Calculations on Cu2AgAsSeS3 in Cm with r²SCAN yield a volume of 20.2 Å^3/atom.